An In atom (neighbours O at 2.08, 2.11, 2.19, 2.20, 2.34 and 2.35 Å; nearest metal In at 3.12 Å; 6.65 Å from the defect) at an O vacancy holding one H (charge 0; as H on metal; the missing O was bonded to 4 In; nearest metals In at 2.0 Å, In at 2.2 Å, In at 2.2 Å, In at 2.7 Å and Zn at 3.6 Å) in amorphous In-Zn oxide (In:Zn = 2:1) was studied in r2SCAN meta-GGA (remark: a learned potential made the glass; it may ionize in a larger cell; this form is never the stable one in HSE06), where its atomic s spin population ρs in the PAW sphere equals 0.003 electrons, its α minus β p-electron population in the atom's PAW sphere equals 0.001 electrons and its local d spin magnetization in the PAW sphere equals 0.001 electrons.